First-principles data

compound; symmetry; theory; result
Al2Mg2Te2Se3; P-3m1; r²SCAN+rVV10; "rms displacement along one axis at 0 K (Mg) 0.064 Å; rms displacement along one axis at 0 K (Al) 0.054 Å; rms displacement along one axis at 0 K (Te) 0.041 Å; rms displacement along one axis at 0 K (Se) 0.046 Å"
perovskite GaHoO3; -; r2SCAN; "rms displacement along one axis at 0 K (Ho) 0.030 Å; rms displacement along one axis at 0 K (Ga) 0.034 Å; rms displacement along one axis at 0 K (O) 0.053 Å"